Calculated properties

- bare amorphous HfO2, reaction Hf(HCOO)2* + HCOOH(g) → Hf(HCOO)3* + H* (on O) at a top Hf atom (originally bonded to 5 O), 1.19 nm² cell: HSE06-D3(BJ)//r2SCAN+rVV10 (remark: not checked against measurements; a state may be metastable; one patch of a glass that a learned potential made) ΔE of ligand uptake -0.85 eV
- amorphous Al2O3 with 7.2 F per nm², reaction Al(C2H5)* + F* + C2H6(g) → Al(C2H5)2* + HF(g) at a top Al atom (originally bonded to 2 O and 2 F), 1.11 nm² cell: rev-vdW-DF2//r2SCAN+rVV10 (remark: not checked against measurements; a state may be metastable; one patch of a glass that a learned potential made; the surface is metastable, as it has a lower form) ΔE of ligand uptake 2.30 eV
- HfF<sub>4</sub>(100) with a single HfF<sub>4</sub> unit added, reaction HfCl3* + F* + HCl(g) → HfCl4* + HF(g) at the added Hf atom (originally bonded to 6 F), 1.52 nm² slab cell: RPBE//r2SCAN+rVV10 (remark: not checked against measurements; a state may be metastable) ΔE of ligand uptake 0.38 eV
- α-AlF3(01-12) with one added AlF3 unit, reaction Al* + F* + Ga(NMe2)3(g) → Al(NMe2)* + GaF(NMe2)2(g) at the added Al atom (originally bonded to 5 F), 1.92 nm² cell: ωB97M-V//r2SCAN+rVV10 (remark: not checked against measurements) ΔE of ligand uptake -0.42 eV